DFT results

Task: estimate the mBEEF result for the neutral rhodium vacancy (V(Rh)) (4-fold site) in MgRh6Si4 in P-6m2 (supercell size: 33 atoms, reference: pure elements) (remark: doubtful: it includes the strain energy of another functional's geometry).
Answer: defect formation enthalpy ΔH_f 2.09 eV

Q: What does HSE06 give for MgLa3In12 in P4/mmm?
A: The density of states within about 0.4 eV of the Fermi energy is 0.357 states/eV per atom.

Task: estimate the rev-vdW-DF2 result for a freestanding sheet of ZrSnTe4 in Cmc2_1 (1L).
Answer: E_f -0.45 eV atom⁻¹

Task: estimate the HISS result for the (010) surface of RbAgH2Br4 in I222 (8.1 Å film) (remark: doubtful: it includes the strain energy of another functional's geometry).
Answer: surface energy γ -0.01 J/m²